Calculated properties

TaSnS₃Se (space group P3m1) by PBE+rVV10L (remark: doubtful: it includes the strain energy of another functional's geometry) -> formation enthalpy -0.57 eV per atom
Ag₅In₄Sn (space group Cm), -2% (010) biaxial strain by r²SCAN -> a-axis length 19.05 Å, unit-cell edge length b 3.185 Å, cell parameter along the c axis 7.053 Å, calculated density 8.678 g cm⁻³, average nearest-neighbor distance 2.870 Å, minimum first-shell distance around In 2.843 Å
LuOs₂Si₂ (space group I4/mmm), +3% (100) biaxial strain by PET-OMat-S (machine-learned potential) -> strain energy per atom 26.25 meV/atom, half-trace of the in-plane stress tensor (compression negative) 8.062 GPa
Cu₃NbSe₂S₂ (space group Cmm2) by r²SCAN -> mean atomic volume 21.6 Å3/atom
CdMnS₂ (space group P3̄m1) by SevenNet-l3i5 (machine-learned potential) (remark: not the ground state) -> bulk modulus K 71 GPa
AuSbSn2 (space group P-3m1) by PBE (remark: doubtful) -> average electron speed at the Fermi level 9.676 10⁵ m/s
MoCoAl₁₀ (space group R3̄), +1.6% (0001) biaxial strain by PET-OMat-S (machine-learned potential) -> mean atomic volume 15.4 Å3/atom
tetragonal bismuth(III) oxybromide, +2.4% (001) biaxial strain by LDA -> reciprocal of the direction-averaged inverse hole effective mass 1.314 mₑ
In₅AlP₆ (space group Pm) by PBE -> conduction-band effective mass 0.07 mₑ
MoWO5 (space group Amm2) by LDA -> near-Fermi-level density of states (DOS, window half-width ≈ 0.2 eV) 0.290 states/eV per atom
MgZn2O3 (space group P63mc) by MACE-MPA-0 (machine-learned potential) -> energy relative to the P3m1 ordering with 17% unlike pairs -0.889 meV/atom
D022 niobium trialuminide, +0.75% (001) biaxial strain by MACE-MPA-0 (machine-learned potential) -> lowest zone-centre optic mode frequency (negative when imaginary) 184.3 cm^-1